Calculated properties

HSE06//r2SCAN+rVV10 gives the reaction HCl(g) → HCl(surface, split or whole) on mono-H-terminated Ge(100)-(2×1) (one H bonded to each dimer atom) following adsorption of 2.3 HCl per nm² (cell area 1.28 nm²) (remark: r2SCAN+rVV10 missed its lab check on metals; a rebuilt layer, which a real surface needn't reach) a mean differential reaction energy over the range from zero to this coverage of -0.36 eV and a ΔE_r averaged over the coverage interval starting at 1.6 nm⁻² and ending at this coverage of -0.21 eV. r2SCAN+rVV10 gives the reaction O(surface) + F2(g) → 2 F(surface) + 1/2 O2(g) on initially clean α-Al2O3(1-102) surface with 0.8 O atoms per nm² each replaced by 2 F (cell area 1.22 nm²) (remark: not checked against measurements) a mean differential reaction energy over the range from zero to this coverage of -5.33 eV.